Computed values

Nb6InSn (F4132) was studied in GGA-PBE, where its shear modulus G equals 11 GPa and its tensile modulus equals 31 GPa.

KSnI3 (Pnma) was studied in r²SCAN, where its shear modulus G equals 7 GPa and its tensile modulus equals 18 GPa.